First-principles data

| compound | symmetry | case | theory | result |
|---|---|---|---|---|
| monoclinic CoPd3Si4 | Pm | - | PET-OMat-S (machine-learned potential) | cell volume per atom 14 A^3/atom |
| tetragonal cupric oxide | P42/mmc | +2% uniaxial strain along [100], other dimensions held | PBEsol | calculated band gap 0.0 eV |
| ZnSnN2 | P3m1 | - | PBEsol | volumetric mass density 6.510 g/cc; average nearest-neighbor distance 2.039 Å; a-axis lattice constant 3.381 Å; c-axis lattice parameter 5.464 Å; average distance from the Sn site to the atoms in its nearest-neighbour shell 2.022 Å |
| PbSnSSe | Pmm2 | -1.5% biaxial strain in the (001) plane | LDA | energy difference ΔE with respect to the unstrained lattice 4.117 meV/atom; average in-plane stress (tensile positive) -1.745 GPa |